Computed values

- c-BN, Si at the B position complexed with C at the B position, charge +1, spin 1/2, about Cs symmetry, nucleus: B with 4 N at 1.54 to 1.57 Å, 2.32 Å from the atom with the most spin, mean of 2 alike: DFT-HSE06 (remark: this charge is never the stable one) CQ(¹¹B) 0.42 MHz, η_EFG 0.41, atomic spin population (Voronoi partitioning) 0.021 electrons, s-projected spin magnetization within the atom's PAW sphere 0.004 electrons, p-projected spin magnetization within the atom's PAW sphere 0.007 electrons